crystal & symmetry & case & method & remark & result & experiment \\
\hline
NaSrBO3 & P21/c & Cd substituting for Na, 1 in 8 & GGA-PBEsol & - & net spin moment of the cell 1 μB; largest spin moment on one atom 0.188 μB & - \\
SrMg$_2$In$_9$ & P4/mmm, #123 & neutral In$_{\mathrm{Mg}}$ center, 24-atom cell & HSE06 hybrid DFT & - & density of states within about 0.4 eV of the Fermi level 0.388 states/eV per atom & - \\
LuIn8As9 & Cm & middle pair & SCAN+rVV10 & doubtful: it includes the strain energy of another functional's geometry & interaction energy of the pair (negative for attraction) -0.050 eV & - \\
CsTl$_2$NbTe$_3$Se & Cm, #8 & - & PET-OMat-S (machine-learned potential) & - & bulk modulus 13 GPa & - \\
SrRh2Ga2 & P4/nmm & - & r2SCAN meta-GGA & - & volume 19.0 Å³ per atom & - \\
PbFCl-type NdSF(001) & - & 6.8 Å film & r2SCAN meta-GGA & - & net magnetic moment 1.00 μB per atom & - \\
BaMg6Ag4 & P-6m2 & - & GGA-PBEsol & - & density of states within about 0.4 eV of the Fermi level 0.543 states/eV per atom & - \\
Ca$_2$AlGeAs & P$\bar{1}$, #2 & Pb$_{\mathrm{As}}$ center, 1 in 6 & r2SCAN+rVV10 & - & substitution energy 2.55 eV & - \\
HfTiPd$_2$Cu$_2$Al$_2$ & P$\bar{4}$m2, #115 & - & LAK & - & calculated band gap 0.00 eV & - \\
beta-silicon carbide & - & Re$_{\mathrm{Si}}$ center, 1 in 27 & DD-PBE0 & doubtful: the moment doesn't fit the electron count, so bands are partly filled on this k-mesh & calculated widest gap near the Fermi level 0.705 eV; calculated gap between filled and empty levels 0.000 eV; net spin moment of the cell 1.75 μB; largest spin moment on one atom 1.393 μB & undoped SiC (cubic, F-43m): band gap = 2.39 eV (300 K) \\
In$_2$NAs & P1, #1 & neutral V$_{\mathrm{N}}$ center (site 3 of 3), 24-atom cell, from the pure elements & HSE06 hybrid DFT & doubtful: it includes the strain energy of another functional's geometry & formation energy 0.46 eV & - \\
Nb$_2$MoCo & Fm$\bar{3}$m, #225 & Zr$_{\mathrm{Nb}}$ center, 1 in 16 & PET-OMat-S (machine-learned potential) & - & substitution energy -0.26 eV & - \\
Ta$_6$SnAu & Pm$\bar{3}$, #200 & - & HSEsol & - & calculated band gap 0.00 eV & - \\
Mo$_9$NiSi$_6$ & C2, #5 & neutral V$_{\mathrm{Mo}}$ center (6-fold site), 32-atom cell, from the pure elements & HSE06 hybrid DFT & doubtful: it includes the strain energy of another functional's geometry & formation energy 0.65 eV & - \\
Zr$_2$NbCN$_2$(110) & I4/mmm, #139 & 9.0 Å film & DFT-LDA & - & work function 2.74 eV & - \\
iron disilicide (FeSi$_2$) & Fm$\bar{3}$m, #225 & (110) slab, 9.4 Å film & WC & - & density of states within about 0.2 eV of the Fermi level 0.704 states/eV per atom & - \\